Simulation summary

Q: What does LAK on r2SCAN geometries give for the Ia-3 phase of In$_{2}$O$_{3}$ with molybdenum incorporated at 1.56% of its indium sites (4.8×10²⁰ dopants per cm³) (dopants: neutral and periodic, site neighbors: 6 O, lattice: undoped r2SCAN, site symmetry: -3, SOC: off) (remark: not checked against measurements; another form is close in energy, and other methods may prefer it; dopant states pin the Fermi level, so the carrier count is an estimate)?
A: The band velocity relative to the undoped band's (corrected for the array's band folding, conduction band, at the level that 0.5 electrons per dopant would reach) is 0.97, the spectral weight kept by the unfolded band (conduction band, at the level that 0.5 electrons per dopant would reach) is 95 %, the share of the band on Mo (conduction band, at the level that 0.5 electrons per dopant would reach) is 2.9 % and the share of the band on the replaced atom before doping (conduction band, at the level that 0.5 electrons per dopant would reach) is 1.0 %.

Task: estimate the TASK on r2SCAN geometries result for InAlP2 (P-4m2) with Se on 6.25% of the P sites (1.4×10²¹ cm⁻³) (ordered alloy, periodic array of neutral dopants, at the undoped r2SCAN lattice, no spin-orbit coupling) (remark: not checked against measurements).
Answer: folding-corrected band slope dE/dk at the Fermi surface relative to the undoped band's 0.96, Bloch character of the unfolded band at the Fermi energy 95 %, relative Se weight in the band's Fermi-surface states 3.4 % and percentage contribution of the replaced atom to the undoped band at the Fermi level 2.4 %

Task: estimate the LAK on r2SCAN geometries result for Si$_{3}$Ge (space group P-4m2) in which Sb replaces 1.04% of the Si atoms (3.8×10²⁰ cm⁻³) (ordered alloy, neutral dopant supercell, mm2 site bonded to 2 Si and 2 Ge, cell not relaxed after doping (undoped r2SCAN lattice), no spin-orbit) (remark: not checked against measurements; another form is close in energy, and other methods may prefer it).
Answer: folding-corrected band slope dE/dk at the Fermi surface relative to the undoped band's 0.99, Bloch character of the unfolded band at the Fermi energy 98 %, relative Sb weight in the band's Fermi-surface states 2.8 % and percentage contribution of the replaced atom to the undoped band at the Fermi level 0.7 %

Q: What does HSE06 on r2SCAN geometries give for cubic BN (F-43m) with Cd on 1.56% of the B sites (1.3×10²¹ cm⁻³) (periodic array of neutral dopants, at the undoped r2SCAN lattice, no spin-orbit coupling) (remark: not checked against measurements)?
A: The band velocity ratio to the undoped crystal, valence band, unfolded from the dopant superlattice, at the one-hole-per-dopant level is 0.89, the spectral weight remaining in the unfolded VB where the Fermi level would lie for one hole per dopant is 72 %, the Cd-projected weight of the valence band at the energy reached by one hole per dopant is 2.7 % and the replaced-atom fraction of the undoped host valence band at the level that one hole per dopant would reach is 0.3 %.